Computed values

crystal & symmetry & method & result \\
\hline
MoFeGa & P-62m & r²SCAN & ⟨q$_{Bader}$⟩(Mo) 0.29 e; ⟨q$_{Bader}$⟩(Fe) -0.15 e; ⟨q$_{Bader}$⟩(Ga) -0.14 e \\
SrMnO$_{3}$ & C2/c & r2SCAN+U & ⟨q$_{Bader}$⟩(Sr) 1.67 e; ⟨q$_{Bader}$⟩(Mn) 1.90 e; ⟨q$_{Bader}$⟩(O) -1.19 e \\